Calculated properties

compound & symmetry & method & remark & net magnetization [μ_B/atom] \\
\hline
CuCrCl3Br & P1 & r²SCAN & not the ground state & 0.00 \\